Crystal & Space group & System & Theory & Remark & Result \\
\hline
splitting of surface-bound SiH4 into adsorbed SiH3 and one hydrogen adatom on the silicon-terminated (111) face of CoSi2 precovered with 9.9 chlorine atoms per square nanometer & - & cell cross-section 1.12 nm^2 & harmonic transition-state theory on optB88-vdW//rev-vdW-DF2 & the same calculation in rev-vdW-DF2 missed its lab check on clean surfaces' barriers; the layer has a lower arrangement that the search missed; the surface itself rearranges; the layer rearranges into a higher form than its reference, and a lower one may exist; may include a further rebuilding of the surface & log₁₀ of the reaction probability per gas-surface collision at 300 °C, without blocking by the layer -11.2 \\
bare molybdenum (110) substrate & - & band of the B-F stretch of F bonded to B and Mo (one mode per cell) at the reacting site before the step F* + BF2* → BF3 (earlier: BF3 dissociates at its bond to F), supercell cross-section 1.1 nm² & rev-vdW-DF2 & such values missed their lab check in r2SCAN+rVV10 & harm. freq. 936 cm-1 \\
Ga-Zn-O in the amorphous phase (Ga:Zn at. ratio 1:2) & - & O atom (bonded to 1 Ga and 2 Zn; 3.04 Å from the defect) at an O vacancy (charge 0; the missing O was bonded to 2 Ga and 2 Zn; nearest metals Ga at 1.5 Å, Zn at 1.5 Å, Ga at 1.9 Å, Zn at 2.9 Å and Ga at 3.5 Å) & HSE06 on r2SCAN geometries & such values missed their lab check; a learned potential made the glass & ¹⁷O quadrupole coupling constant (C_Q) 3.47 MHz \\
wurtzite-type AlN with calcium substituted on 25% and tin on 25% of the cation sites & - & zero external stress, random alloy modelled by one Al24Ca12Sn12N48 SQS & r2SCAN+rVV10 & - & static dielectric tensor component ε_11 = ε_22 at constant strain (3 ∥ c) 10.33; ε_∥(0) for E ∥ c at fixed strain 12.13 \\
a-Ta2O5 & - & reaction Ta-O + CH3OH → Ta-OCH3 + H-O of one molecule with one Ta-O bond, one bond chosen as representative, 1.84 Å long, coordination 6 O at the attacked Ta and 2 Ta at the leaving O, angle at that O 145° & r2SCAN+rVV10 & a learned potential made the glass & calculated Γ-point band gap of the cell before the molecule is introduced 3.69 eV; calculated reactant-state energy gap of the cell at the Gamma point (molecule alongside) 3.54 eV \\
amorphous In-Zn oxide (In:Zn = 5:1) & - & O atom (bonded to 4 In at 2.07 to 2.22 Å), defect-free, quenched sample 7 & LAK on r2SCAN geometries & such values missed their lab check; a learned potential made the glass; the sign means little, as η is near 1 & ¹⁷O quadrupole coupling constant (C_Q) 2.34 MHz \\
MgZnO2 (Pmc21) with Ce on 12.5% of the Mg sites (2.6×10²¹ cm⁻³) & - & ordered alloy, periodic array of neutral dopants, at the undoped r2SCAN lattice, no spin-orbit coupling & DFT (r2SCAN) & not checked against measurements & ΔE_VBM (doped minus undoped, host cores aligned) -0.106 eV; band-unfolding weight of the VBM state 87 %; cerium character of the valence band edge 0.4 %; valence band edge spin splitting (minority minus majority) 0.001 eV; ΔE_C on doping (host-core aligned) -0.016 eV; spectral weight retained by the conduction band edge 88 % \\
zinc-blende GaAs & F-43m, no. 216 & silicon dopant on an arsenic site neighboring a gallium vacancy defect, energetically preferred configuration in each charge state & DD-r2SCAN & the pair may not be bound & charge-state -3 relaxation volume, Fermi level pinned to the valence band edge -11.8 Å³; relaxation volume in charge state -3 with the Fermi level at the conduction band minimum -66.6 Å³; slope of defect formation energy vs. (001) biaxial tensile strain, charge state -3, Fermi level at VBM 63 meV/%; strain sensitivity of the defect formation energy under [110] uniaxial tensile stress, signed minimum over orientations (q = -3, Fermi level at VBM) 11 meV/%; maximum strain derivative of the defect formation energy over orientations, uniaxial tension along [110], charge state -3, Fermi level at the VBM 52 meV/% \\
interfacial Rh in the Cu(111)/N-TiN(111) coincidence interface (N-terminated TiN) & - & one impurity atom per 0.66 nm², near-coincidence match of 4:3 surface cells, in-plane rotation 30°, misfit accommodated by straining TiN -2.4% and -2.4% & DFT-PBEsol & the same calculation in r2SCAN missed its lab check; an idealized interface, with no sites tried inside the TiN & change in Griffith work of interfacial separation per solute atom (Rice-Wang, negative if embrittling), solute on the copper fracture surface 0.10 eV \\
monoclinic ZrO2 & P2_1/c, no. 14 & aluminum dopant on a zirconium site neighboring a hafnium dopant on a zirconium site, charge 0, spin 1/2, about C1 symmetry, nucleus: O with 3 Zr at 2.05 to 2.20 Å, 2.76 Å from the atom with the most spin & r2SCAN on HSE06 geometries & a lower, rearranged state exists; the sign means little, as η is near 1 & nuclear quadrupole coupling constant of ¹⁷O 1.00 MHz \\
gaseous SeCl(OtBu) & - & name: (tert-butoxo)chloroselenium & CCSD(T)//ωB97X-D3(BJ) & not checked against measurements & IP_vert 8.68 eV; electron affinity E(optimized neutral) − E(optimized anion) 1.64 eV; VDE of the anion 3.45 eV \\
zinc-blende ZnS(110) at 1 ML H2S (one per top Zn), a third of it split into SH and H & - & C atom (in C2H5Zn; bonded to 2 H, C and Zn) of the adsorbed product of the step S-H* + ZnEt2 → S-ZnEt* + C2H6, surface coverage 0.82 nm⁻² & r2SCAN+rVV10 & the surface is metastable, as it has a lower form; the product may have lower forms & d_min(C–H) 1.09 Å; maximum bond distance r_max(C–H) 1.10 Å; bond distance R(C–C) 1.53 Å; length of the C–Zn bond 1.97 Å; vertical distance above the highest heavy atom of the adsorbate-free surface 1.8 Å \\